First-principles data

| formula | space group | case | functional | calculated VBM–CBM gap [eV] | experiment |
|---|---|---|---|---|---|
| YbCuBi | P6<sub>3</sub>/mmc, #194 | - | r2SCAN | 0.00 | - |
| RbCaF<sub>3</sub> | Pm-3m, #221 | - | HSE06 | 8.77 | band gap = 10.8 eV (perovskite, impurity luminescence excitation spectrum) |
| AlWO4 | C2/m | - | HSE06 | 2.34 | - |
| PBr4 | R-3m | - | HSE06 | 2.33 | - |
| I6Li2Pd | P-31m | - | HSE06 | 1.20 | - |
| Na<sub>2</sub>ZnSiSe<sub>4</sub> | I-4, #82 | - | HSE06 | 3.26 | - |
| KBiF4 | P21/m | - | r2SCAN | 5.30 | - |
| ScSF | P4/nmm | no spin | PBE | 0.73 | - |